First-principles data

According to PET-MAD-S 1.6 (machine-learned potential), ordered NbAs$_{0.125}$P$_{0.875}$ [#5] (-0.75% biaxial strain parallel to (001)) has an E$_{strained}$ − E$_{unstrained}$ of 2.259 meV/atom and an avg. in-plane stress (+ = tension) of -2.967 GPa.
According to MACE-MPA-0 (machine-learned potential), ordered CdW$_{0.5}$Mo$_{0.5}$O$_{4}$ [#3] (uniaxial [001] strain of -2.4%) has an E$_{strained}$ − E$_{unstrained}$ of 3.149 meV/atom and a uniaxial normal stress (compression negative) of -3.089 GPa.
At the MACE-MPA-0 (machine-learned potential) level, CoCu2 [I4/mmm] (+2% biaxial strain in the (110) plane) shows an E$_{strained}$ − E$_{unstrained}$ of 2.994 meV/atom and an avg. in-plane stress (+ = tension) of 1.862 GPa.
According to LDA, ordered W$_{0.5}$Mo$_{0.5}$SSe [#187] (+3% biaxial strain parallel to (0001)) has an E$_{strained}$ − E$_{unstrained}$ of 25.47 meV/atom and an avg. in-plane stress (+ = tension) of 7.364 GPa.
At the PBE level, pyrite-type SnO2 [Pa-3] (-2% biaxial strain in the (111) plane) shows an E$_{strained}$ − E$_{unstrained}$ of 11.52 meV/atom and an avg. in-plane stress (+ = tension) of -8.019 GPa.
According to PBEsol, Ba2ZrTiO6 [Pmm2] (-0.8% uniaxial strain along [100]) has an E$_{strained}$ − E$_{unstrained}$ of 0.818 meV/atom and a uniaxial normal stress (compression negative) of -2.185 GPa.
At the GFN1-xTB (tight binding) level, ordered PbS$_{0.2}$Te$_{0.8}$ [#139] (+1% biaxial strain parallel to (001)) shows an E$_{strained}$ − E$_{unstrained}$ of 4.516 meV/atom and an avg. in-plane stress (+ = tension) of 2.498 GPa.
According to MACE-MPA-0 (machine-learned potential), ordered Mg$_{0.75}$Zn$_{0.25}$O [#160] (+2% biaxial strain parallel to (0001)) has an E$_{strained}$ − E$_{unstrained}$ of 8.347 meV/atom and an avg. in-plane stress (+ = tension) of 6.559 GPa.
At the PBE level, Sc5AlN6 [C2/m] (+2% biaxial strain in the (001) plane, other dimensions held) shows an E$_{strained}$ − E$_{unstrained}$ of 13.17 meV/atom and an avg. in-plane stress (+ = tension) of 9.391 GPa.
At the SevenNet-l3i5 (machine-learned potential) level, L11 PdPt [R-3m] (+4.5% shear strain between [11-20] and [0001]) shows an E$_{strained}$ − E$_{unstrained}$ of 4.326 meV/atom and a shearing stress of 1.988 GPa.
At the PET-OMat-S (machine-learned potential) level, ordered Hf$_{0.25}$Zr$_{0.75}$O$_{2}$ [#38] (+3% (010) biaxial strain, out-of-plane dimension fixed) shows an E$_{strained}$ − E$_{unstrained}$ of 20.42 meV/atom and an avg. in-plane stress (+ = tension) of 8.420 GPa.
According to SevenNet-l3i5 (machine-learned potential), Rb3CsCl3I [Pm-3m] (+2% uniaxial strain along [110]) has an E$_{strained}$ − E$_{unstrained}$ of 0.222 meV/atom and a uniaxial normal stress (compression negative) of 0.090 GPa.